r2SCAN ΔSCF on r2SCAN+rVV10 geometries gives a surface O atom (bonded to H and Al, and to Hf of the adsorbate; donating an H bond to O; 0.6 Å below the adsorbate-free surface's top heavy atom) beside intact adsorbed Hf(MeCp)2Me(OMe) on amorphous Al2O3 with 7.2 OH per nm² (coverage 0.45 per nm²) (remark: its lab check passed, but had no case like this; one small patch, and a learned potential made the glass; the surface is metastable, as it has a lower form; a bond of the surface opens) an O 1s core-level binding energy (CLBE, from the surface's pre-adsorption vacuum level, aligned to one measured peak) of 536.41 eV, an O 1s core-level shift with respect to the substrate line of 0.38 eV, an O 1s core-level shift excluding final-state screening, relative to the same line of the substrate of 0.12 eV and a final-state relaxation term in BE(O 1s) − BE(substrate O 1s) of 0.26 eV.
HSE06 ΔSCF on r2SCAN+rVV10 geometries predicts that an O atom (in C8H19HfO3; bonded to C and Hf, and to Hf of the surface) of the adsorbed product of the step O-Hf(OtBu)3* + H2O → O-Hf(OH)(OtBu)2* + tBuOH (earlier: Hf(OtBu)4 binds at O-H and loses OtBu as tBuOH) on hydroxylated monoclinic HfO2(-111), with 2.3 terminal OH and 2.3 bridging OH per nm² (coverage 0.76 per nm²) (remark: its lab check passed, but had no case like this; the product may have lower forms) has an O 1s core-level binding energy (CLBE, from the surface's pre-adsorption vacuum level, aligned to one measured peak) of 536.74 eV and an O 1s core-level shift with respect to the substrate line of 1.55 eV.
r2SCAN ΔSCF on r2SCAN+rVV10 geometries predicts that an O atom (in Cl2MoO2; bonded to Mo, and to Si of the surface) of reacted MoO2Cl2 (turned into BrCl2MoO2 (with Br from the slab, on Si)) on bromine-passivated Si(100)-2×1 surface with a single Br on every dimer atom (θ = 0.85 nm⁻²) (remark: its lab check passed, but had no case like this; other products may be lower; less sure, as electrons probably drifted into a level that the hole pulls down) has an O 1s core-level binding energy (CLBE, from the surface's pre-adsorption vacuum level, aligned to one measured peak) of 536.28 eV.
r2SCAN ΔSCF on r2SCAN+rVV10 geometries predicts that a surface O atom (bonded to H and Ti, and to Mo of the adsorbate; donating an H bond to O; 0.1 Å above the adsorbate-free surface's top heavy atom) beside intact adsorbed MoOCl4 on (001)-oriented anatase TiO2 after surface hydroxylation (4.7 × 10¹⁴ terminal OH groups/cm²) (θ = 0.78 nm⁻²) (remark: its lab check passed, but had no case like this; the real surface's full reconstruction is left out) has an O 1s core-level binding energy (CLBE, from the surface's pre-adsorption vacuum level, aligned to one measured peak) of 536.54 eV, an O 1s core-level shift with respect to the substrate line of 0.88 eV, an O 1s core-level shift excluding final-state screening, relative to the same line of the substrate of 0.00 eV and a final-state relaxation term in BE(O 1s) − BE(substrate O 1s) of 0.88 eV.
HSE06 ΔSCF on r2SCAN+rVV10 geometries predicts that a surface O atom (bonded to 2 Zr, and to Hf of the adsorbate; 0.7 Å below the adsorbate-free surface's top heavy atom) beside the adsorbed product of the step O-Hf(NEtMe)3* + H2O → O-Hf(NEtMe)2(OH)* + HNEtMe (earlier: Hf(NEtMe)4 binds at O-H and loses NEtMe as HNEtMe) on hydroxylated monoclinic ZrO2(001), with 7.5 bridging OH per nm² (coverage 0.93 per nm²) (remark: its lab check passed, but had no case like this; the product may have lower forms) has an O 1s core-level binding energy (CLBE, from the surface's pre-adsorption vacuum level, aligned to one measured peak) of 534.60 eV and an O 1s core-level shift with respect to the substrate line of -0.45 eV.
PBEsol ΔSCF on r2SCAN+rVV10 geometries gives a surface O atom (bonded to H and Si, and to Ru of the adsorbate; donating an H bond to O; 1.6 Å below the adsorbate-free surface's top heavy atom) beside the adsorbed product of the step O-H* + O-Ru(EtCp)* → (O)2Ru* + EtCpH (earlier: Ru(EtCp)(dmpd) binds at O-H and loses dmpd as Hdmpd; dmpd = 2,4-dimethylpentadienyl) on amorphous SiO2 bearing 4.1 OH groups per square nanometer (θ = 0.69 nm⁻²) (remark: its lab check passed, but had no case like this; one small patch, and a learned potential made the glass; the surface is metastable, as it has a lower form; the product may have lower forms) an O 1s core-level binding energy (CLBE, from the surface's pre-adsorption vacuum level, aligned to one measured peak) of 538.31 eV and an O 1s core-level shift with respect to the substrate line of 0.15 eV.
PBEsol ΔSCF on r2SCAN+rVV10 geometries predicts that an O atom (in C9H21O3Ti; bonded to C and Ti) of the adsorbed product of the step Ti(OiPr)4 → Ti(OiPr)3* + OiPr* on clean wurtzite ZnO(10-10) (θ = 0.75 nm⁻²) (remark: its lab check passed, but had no case like this; the product may have lower forms) has an O 1s core-level binding energy (CLBE, from the surface's pre-adsorption vacuum level, aligned to one measured peak) of 537.14 eV and an O 1s core-level shift with respect to the substrate line of 1.52 eV.
PBEsol ΔSCF on r2SCAN geometries gives an O atom (bonded to 2 Hf at 2.00 to 2.09 Å and 1 Ti at 2.02 Å; 2.7 Å from the defect's centre; 2.0 Å into the monoclinic HfO2(010) from the electrode's outer plane) at an O vacancy (2.2 Å into the monoclinic HfO2(010) from the electrode's outer plane) in a stack of metal-insulator-metal stack of monoclinic (010) HfO2 with (001) TiN electrodes (remark: atoms' shifts narrowly missed their lab check; one small model of the interface; the stack has a lower, rebuilt form; the oxide's binding energies are probably too high) a Fermi-level-referenced O 1s binding energy (calibrated with one measured line) of 530.73 eV.